Calculated properties

DFT-LDA gives trigonal SnPb₃ in P3m1 (at 1.5 GPa) (remark: doubtful) a density of states at the Fermi level of 0.209 states/eV per atom. LAK predicts that rhombohedral PbSiGeC in R3m (at the lattice parameters of SnSiGeC) has a density of states at the Fermi level of 0.029 states/eV per atom. GGA-PBEsol gives orthorhombic VW in Cmmm (under biaxial strain of +2% in the (001) plane, other dimensions fixed) a density of states at the Fermi level of 0.942 states/eV per atom, a mean Fermi velocity of 4.791 10⁵ m/s, an energy relative to the unstrained cell of 20.19 meV/atom and a mean in-plane stress, positive in tension of 10.74 GPa. PW91 gives rock-salt InN in Fm3̄m a density of states at the Fermi level of 0.013 states/eV per atom. PBE+D3(BJ) predicts that hexagonal GaTe in P63/mmc (remark: doubtful: the average over energy may be far from the value at the Fermi level itself, and can even change the other way) has a density of states at the Fermi level of 0.010 states/eV per atom. PBEsol+D3(BJ) predicts that ZnSiPBi in R3m (remark: doubtful: the k-mesh, or the interpolation on it, may be too coarse) has a density of states at the Fermi level of 0.661 states/eV per atom and a mean Fermi velocity of 5.157 10⁵ m/s. rVV10 predicts that TiMo in Cmmm (at 8 GPa) has a density of states at the Fermi level of 1.128 states/eV per atom and a mean Fermi velocity of 4.618 10⁵ m/s. r²SCAN predicts that orthorhombic BaMnPbBi in Imm2 has a density of states at the Fermi level of 0.581 states/eV per atom, a spin polarisation near the Fermi level of -7.96 % and a largest spin moment on one atom of 4.235 μB. DFT-LDA predicts that orthorhombic Rb₂VPAs in Immm (at 1.5 GPa) has a density of states at the Fermi level of 0.408 states/eV per atom, a spin polarisation near the Fermi level of 31.45 % and a largest spin moment on one atom of 2.011 μB. SCAN gives Ta2S3Se in P3m1 a density of states at the Fermi level of 0.776 states/eV per atom. PBE+SOC predicts that rhombohedral ZnSiPAs in R3m has a density of states at the Fermi level of 0.255 states/eV per atom and a mean Fermi velocity of 4.464 10⁵ m/s. GGA-PBE gives C54 TiSi₂ in Fddd (under biaxial strain of -2.4% in the (010) plane, other dimensions fixed) a density of states at the Fermi level of 0.367 states/eV per atom, an energy relative to the unstrained cell of 24.61 meV/atom and a mean in-plane stress, positive in tension of -12.07 GPa. optB88-vdW gives hexagonal WReS₂Se₂ in P6̄m2 (at 6 GPa) (remark: doubtful) a density of states at the Fermi level of 0.399 states/eV per atom. GGA-PBEsol gives tetragonal Ba₂HgFeS₄ in P4/mmm (under biaxial strain of +1% in the (110) plane, other dimensions fixed) a density of states at the Fermi level of 0.324 states/eV per atom, a spin polarisation near the Fermi level of -76.82 %, a largest spin moment on one atom of 2.748 μB, an energy relative to the unstrained cell of 1.424 meV/atom and a mean in-plane stress, positive in tension of 0.835 GPa. GGA-PBEsol gives orthorhombic FeCoPtNi in Pmmm a density of states at the Fermi level of 0.702 states/eV per atom, a mean Fermi velocity of 3.774 10⁵ m/s, a spin polarisation near the Fermi level of -28.73 % and a largest spin moment on one atom of 2.806 μB. WC predicts that hexagonal RhSn in P6₃/mmc (at the lattice parameters of PtSn) has a density of states at the Fermi level of 0.497 states/eV per atom and a mean Fermi velocity of 6.234 10⁵ m/s. GGA-PBEsol predicts that orthorhombic InSb in Immm has a density of states at the Fermi level of 0.405 states/eV per atom, a mean Fermi velocity of 12.39 10⁵ m/s and an energy relative to the zinc blende structure of 58.53 meV/atom. GGA-PBEsol predicts that L12 Pt₃In ((111)-plane biaxial strain: -1.6%) has a density of states at the Fermi level of 0.776 states/eV per atom, a mean Fermi velocity of 3.926 10⁵ m/s, an energy relative to the unstrained cell of 10.35 meV/atom and a mean in-plane stress, positive in tension of -6.657 GPa. WC gives orthorhombic InBi in Pmmn ((001)-plane biaxial strain: -3%) a density of states at the Fermi level of 0.458 states/eV per atom. GGA-PBE gives trigonal MoZr₂CN₂ in P3m1 (at 6 GPa) a density of states at the Fermi level of 0.430 states/eV per atom. GFN1-xTB (tight binding) predicts that monoclinic CSi₂ in C2/m has a density of states at the Fermi level of 0.114 states/eV per atom. GGA-PBEsol predicts that hexagonal InS in P6₃mc (remark: doubtful) has a density of states at the Fermi level of 0.350 states/eV per atom. GGA-PBEsol gives tetragonal NbZrCN in P4/mmm (at 16 GPa) a density of states at the Fermi level of 0.329 states/eV per atom and a mean Fermi velocity of 8.287 10⁵ m/s. GGA-PBEsol gives trigonal WMoN₂ in P3m1 a density of states at the Fermi level of 0.326 states/eV per atom. AM05 gives trigonal Sn₄CuAu₃ in P3̄m1 a density of states at the Fermi level of 0.333 states/eV per atom. vdW-DF-cx predicts that HfN in P63/mmc has a density of states at the Fermi level of 0.275 states/eV per atom. r²SCAN predicts that monoclinic PbIn₉ in C2 has a density of states at the Fermi level of 0.418 states/eV per atom. DFT-LDA predicts that trigonal HfCl₃ in P3̄1m has a density of states at the Fermi level of 0.643 states/eV per atom. AM05 predicts that anti-NiAs-type NbN (P63/mmc before relaxation) has a density of states at the Fermi level of 0.202 states/eV per atom and a mean Fermi velocity of 4.661 10⁵ m/s. GGA-PBEsol predicts that hexagonal CaGa₂ in P6/mmm (P3̄m1 before relaxation) has a density of states at the Fermi level of 0.464 states/eV per atom, a mean Fermi velocity of 6.909 10⁵ m/s and an energy relative to the R-3m structure of -157.7 meV/atom. GGA-PBEsol gives rhombohedral Ga₂Se₃ in R3̄c (at 2 GPa) a density of states at the Fermi level of 0.014 states/eV per atom. rev-vdW-DF2 gives CuBiH4 in Cmmm (at 4 GPa) a density of states at the Fermi level of 0.205 states/eV per atom.